First-principles data

Crystal, Symmetry, Case, Method, Calculated band gap [eV]
Ti2HfMoC4, "C2/m, no. 12", "(010) facet, 6.2 Å thick", DFT-HSE06, 0.00